Simulation summary

When BaCu2As2 (space group I4/mmm) is calculated with DFT (r2SCAN), the ratio of the second-greatest to the greatest of the three principal plasma energies is 1.